Computed values

Compound, Space group, System, Theory, Remark, Result
Mo1 S1 Se1, P-6m2, uniaxial strain ∥ [1-100]: -2.4%, GFN1-xTB (tight binding), doubtful: it relaxed to a cell whose proportions differ from the given one's by over 8%, "strain energy per atom 4.596 meV/atom; uniaxial stress (+ tensile, − compressive) -3.307 GPa"
BiS2, C2/m, +1% biaxial strain in the (001) plane, PBE+D3(BJ), -, strain energy per atom 1.636 meV/atom; average of the two in-plane principal stresses (tension taken as positive) 1.172 GPa
La3ReO8, Cmcm, +2.25% shear strain between [010] and [100], GGA-PBEsol, -, strain energy per atom 1.581 meV/atom; shear stress component 1.660 GPa
SiC, Pmm2, +1.2% biaxial strain in the (010) plane, SevenNet-0 (machine-learned potential), -, strain energy per atom 2.384 meV/atom; average of the two in-plane principal stresses (tension taken as positive) 2.949 GPa
FeCoPtNi, Pmmm, +1.2% biaxial strain in the (010) plane, EAM (force field), -, strain energy per atom 1.093 meV/atom; average of the two in-plane principal stresses (tension taken as positive) 1.173 GPa
GaAl7As8, P-4m2, "+3% biaxial strain in the (001) plane, other dimensions held", GGA-PBE, -, strain energy per atom 18.83 meV/atom; average of the two in-plane principal stresses (tension taken as positive) 4.011 GPa
HfZr2S6, P-3m1, "-4.5% biaxial strain in the (0001) plane, other dimensions held", rev-vdW-DF2, -, strain energy per atom 80.32 meV/atom; average of the two in-plane principal stresses (tension taken as positive) -16.68 GPa
Hf1 O4 Zr1, P21/m, uniaxial strain ∥ [100]: -1%, GGA-PBEsol, -, "strain energy per atom 1.203 meV/atom; uniaxial stress (+ tensile, − compressive) -3.297 GPa"
Co6 Ta1 W1, P-6m2, -0.75% equibiaxial strain in (0001), MACE-MPA-0 (machine-learned potential), -, strain energy per atom 2.011 meV/atom; average of the two in-plane principal stresses (tension taken as positive) -3.642 GPa
Ge1 Si5, Imm2, uniaxial strain ∥ [001]: +3%, GGA-PBEsol, -, "strain energy per atom 6.775 meV/atom; uniaxial stress (+ tensile, − compressive) 3.614 GPa"
Cd1 O6 Zn5, Cm, +2.4% equibiaxial strain in (100), PET-MAD-S 1.6 (machine-learned potential), -, strain energy per atom 7.387 meV/atom; average of the two in-plane principal stresses (tension taken as positive) 3.982 GPa
quartz-type BPO4, -, "under biaxial strain of +3% in the (0001) plane, other dimensions fixed", MACE-MPA-0 (machine-learned potential), -, strain energy per atom 9.450 meV/atom; average of the two in-plane principal stresses (tension taken as positive) 4.592 GPa
MgCd3Zn4O8, P3m1, +0.75% biaxial strain in the (0001) plane, CHGNet 0.3.0 (machine-learned potential), -, strain energy per atom 0.688 meV/atom; average of the two in-plane principal stresses (tension taken as positive) 0.977 GPa
CuAu-ordered Ga2PAs, -, +1% equibiaxial strain in (100), GGA-PBE, -, strain energy per atom 1.916 meV/atom; average of the two in-plane principal stresses (tension taken as positive) 1.502 GPa
Ge5 N8 Si1, I-4, "[100], [001] shear strain component = +2.25%", GGA-PBE, -, strain energy per atom 2.716 meV/atom; shear stress component 3.426 GPa
cubic antiperovskite Ba3NAs, -, uniaxial strain ∥ [111]: -0.5%, PET-OMat-S (machine-learned potential), -, "strain energy per atom 0.149 meV/atom; uniaxial stress (+ tensile, − compressive) -0.292 GPa"
Al4 Ni3 Pt1, Pm, uniaxial strain ∥ [010]: +2%, SevenNet-0 (machine-learned potential), -, "strain energy per atom 1.949 meV/atom; uniaxial stress (+ tensile, − compressive) 2.491 GPa"
rocksalt ZnO, Fm-3m, -2% equibiaxial strain in (110), GGA-PBE, -, strain energy per atom 7.310 meV/atom; average of the two in-plane principal stresses (tension taken as positive) -5.592 GPa
Mo1 S4 W1, P-6m2, -1% equibiaxial strain in (0001), GFN1-xTB (tight binding), doubtful: it relaxed to a cell whose proportions differ from the given one's by over 8%, strain energy per atom 2.367 meV/atom; average of the two in-plane principal stresses (tension taken as positive) -2.226 GPa
W2SeTe3, -, "sheet, +3% uniaxial strain in its plane, at right angles to a shortest lattice vector", GGA-PBE, -, "strain energy per atom 8.289 meV/atom; σ_2D (uniaxial, tensile positive) 2.537 N/m"
F6 Li2 Pt1, P42/mnm, "under biaxial strain of +3% in the (001) plane, other dimensions fixed", GGA-PBEsol, -, strain energy per atom 4.760 meV/atom; average of the two in-plane principal stresses (tension taken as positive) 3.069 GPa
Ge1 Si3, Fmm2, uniaxial strain ∥ [001]: -1.5%, Tersoff (force field), -, "strain energy per atom 0.952 meV/atom; uniaxial stress (+ tensile, − compressive) -0.918 GPa"
Bi2 Pd3 S2, R-3m, "[0001], [1-100] shear strain component = +2.4%", SevenNet-0 (machine-learned potential), -, strain energy per atom 0.538 meV/atom; shear stress component 0.336 GPa
Ge1 O8 Ti3, R3m, "under biaxial strain of +3.6% in the (0001) plane, other dimensions fixed", GFN1-xTB (tight binding), -, strain energy per atom 26.64 meV/atom; average of the two in-plane principal stresses (tension taken as positive) 5.244 GPa
Al2 Ga3 P5, Cm, uniaxial strain ∥ [100]: -1%, SevenNet-0 (machine-learned potential), -, "strain energy per atom 0.587 meV/atom; uniaxial stress (+ tensile, − compressive) -0.889 GPa"
Ge1 O6 Sc2 Ti1, R3, +2% equibiaxial strain in (0001), LDA, -, strain energy per atom 7.642 meV/atom; average of the two in-plane principal stresses (tension taken as positive) 5.599 GPa
Al2 Ga2 In1 N5, R3m, "under uniaxial strain of +3% in the [1-100] direction, other dimensions fixed", MACE-MPA-0+D3(BJ) (machine-learned potential), -, "strain energy per atom 10.20 meV/atom; uniaxial stress (+ tensile, − compressive) 9.166 GPa"
Al2 B2 Ba1 O7, R32, +3% equibiaxial strain in (0001), r²SCAN, -, strain energy per atom 14.33 meV/atom; average of the two in-plane principal stresses (tension taken as positive) 5.537 GPa
Cd1 Li2 O4 Si1, C2221, uniaxial strain ∥ [001]: +1.5%, MACE-MPA-0 (machine-learned potential), -, "strain energy per atom 0.778 meV/atom; uniaxial stress (+ tensile, − compressive) 1.350 GPa"
Cd1 S5 Zn4, R3m, "under uniaxial strain of +2% in the [0001] direction, other dimensions fixed", Stillinger-Weber (force field), -, "strain energy per atom 2.824 meV/atom; uniaxial stress (+ tensile, − compressive) 2.053 GPa"
Ba1 Cu1 Fe1 O5 Y1, P4mm, "under biaxial strain of -1.5% in the (001) plane, other dimensions fixed", PET-OMat-S (machine-learned potential), -, strain energy per atom 7.359 meV/atom; average of the two in-plane principal stresses (tension taken as positive) -6.042 GPa
Cu1 Ni2, I4/mmm, +2% equibiaxial strain in (001), MEAM (force field), -, strain energy per atom 5.109 meV/atom; average of the two in-plane principal stresses (tension taken as positive) 3.530 GPa